First-principles data

orthorhombic ScMn5Ga7 (Imm2)
functional: r2SCAN
net magnetic moment μ: 0.00 μB/atom